At the DFT (PBEsol) level, RbNaTeBr6 in P312 shows a volume of 38 Å³ per atom.
According to DFT (PBEsol), Sr4ZnO5 (strontium zinc oxide) in I4 (at the lattice parameters of Ca4ZnO5) has a calculated band gap of 3.1 eV.
At the HSE12s level, ZrTe2S in P21/m shows a calculated band gap of 0.0 eV.
According to DFT (PBEsol), InSbO3 in R3m has a bulk modulus of 80 GPa.
At the r2SCAN meta-GGA level, 2H-ScCuO2 in P6_3/mmc ([0001]–[11-20] shear strain: +2.25%) (remark: doubtful: differences from other cells or methods may come from unequal k-meshes, smearings or other settings) shows a mean lattice thermal conductivity at 300 K of 23.60 W/(m K), a lattice thermal conductivity across the c axis at 300 K of 20.86 W/(m K), a lattice thermal conductivity along the c axis at 300 K of 29.08 W/(m K) and a mean lattice thermal conductivity at 300 K with a single isotope of each element of 24.26 W/(m K).
At the r2SCAN meta-GGA level, SrMg2Si2O7 in Imm2 shows a static dielectric constant of 21.
According to r2SCAN meta-GGA, MnSTe in F-43m (remark: without LO-TO splitting) has a highest zone-center phonon of 476 cm⁻¹.
At the DFT (PBEsol) level, Mg3ZnTe4 in P-43m shows a lowest optical phonon at the zone centre (negative if imaginary) of 50.23 cm⁻¹, a mean lattice thermal conductivity at 300 K of 8.504 W/(m K) and a mean lattice thermal conductivity at 300 K with a single isotope of each element of 8.771 W/(m K).
According to MACE-MPA-0 (machine-learned potential), SrLaFe intermetallic in Cmcm has a volume of 34 Å³ per atom.
According to PET-OMat-S (machine-learned potential), ScAg2Si2 in I4/mmm has an elastic constant C44 of 37.55 GPa, a Poisson's ratio (Hill average) of 0.335, a longitudinal speed of sound in a polycrystal of 5.011 km/s, a transverse speed of sound in a polycrystal of 2.496 km/s and an elastic Debye temperature of 320.1 K.
At the r2SCAN meta-GGA level, MgGaAlSeSTe2 in P1 (+0.5% biaxial strain in the (010) plane) shows a strain normal to the (010) plane of -0.452 %.
At the r2SCAN meta-GGA level, CaCdHf2O6 (calcium cadmium hafnium oxide) in Imm2 (remark: doubtful) shows a hole mass (harmonic mean over directions) of 1.077 m_e.
According to DD-PBE0, Ag3NbSe4 in P-43m has a calculated smallest direct gap of 2.931 eV.
According to r2SCAN meta-GGA, NiAl3 intermetallic in C2/m has a lowest optical phonon at the zone centre (negative if imaginary) of 111.0 cm⁻¹.
According to HSE03+SOC, ordered CsK0.5Rb0.5Te in P-4m2 has a bulk modulus of 11 GPa.
At the DFT (PBEsol) level, MgCd4SSe4 in R3m shows a formation energy of -0.7 eV per atom.
According to MACE-MPA-0 (machine-learned potential), RuPd5GeSi2 in Amm2 has a shear modulus (Hill average) of 47.94 GPa, a Young's modulus (Hill average) of 131.5 GPa, a Poisson's ratio (Hill average) of 0.371, a longitudinal speed of sound in a polycrystal of 4.937 km/s, a transverse speed of sound in a polycrystal of 2.235 km/s and an elastic Debye temperature of 306.6 K.
According to r²SCAN+D3(BJ), ZnSiN2 in R3m has a volume of 10 Å³ per atom.
According to PET-OMAD-S (machine-learned potential), YTi3B8 (yttrium titanium boride) in P6/mmm has a formation energy of -0.9 eV per atom.
According to DFT (PBEsol), SrCa2NAs in P4/mmm has a calculated band gap of 0.2 eV.
At the DFT (PBEsol) level, Ca2PtCu3 intermetallic in R-3m shows a volume of 17 Å³ per atom.
At the SevenNet-0 (machine-learned potential) level, ScNi4Ga intermetallic in Cmmm shows a lowest optical phonon at the zone centre (negative if imaginary) of 33.16 cm⁻¹.
According to r2SCAN meta-GGA, LaCN2F in Cmcm has a bulk modulus of 106 GPa.
According to r2SCAN meta-GGA, Ca2ZnO3 in P-3m1 has a density of 4.372 g/cm³, a mean distance to the nearest neighbour of 2.284 Å, a lattice constant a of 3.284 Å, a lattice constant c of 7.870 Å and a mean distance from the Zn site to its 6 nearest neighbours of 2.220 Å.